According to r²SCAN, As4Nb3Se4Ta in C2 (at 10 GPa) has a longest distance from Nb to its first shell of neighbours of 2.958 Å and a change in volume of -7.028 %.

According to r²SCAN, β-NbPt3 (at 5 GPa) has a longest distance from Nb to its first shell of neighbours of 2.840 Å and a change in volume of -1.734 %.